Simulation summary

When TiRhAu (space group Imm2) is calculated with r²SCAN (remark: metallic, and in good metals electrons carry most of the heat), the K/G is 3.43, the P-wave velocity V_P is 4.53 km/s, the sound velocity v_T (shear mode) is 2.08 km/s, the Debye-averaged speed of sound is 2.34 km/s, the T_Debye is 278 K and the minimum lattice thermal conductivity is 0.77 W m⁻¹ K⁻¹.
We ran r²SCAN on Rh₂PdAl₃ (space group P4/mmm) and found that its Re(ε) at 633 nm is -4.0 and its imaginary permittivity ε″ at 633 nm is 11.